First-principles data

formula & symmetry & method & remark & mixing energy relative to BaNaSeF and BaNaSF in the P4/nmm structure [meV/atom] \\
\hline
orthorhombic Ba2Na2SeSF2 & Imma & Hartree-Fock & doubtful: it includes the strain energy of another functional's geometry & 3.001 \\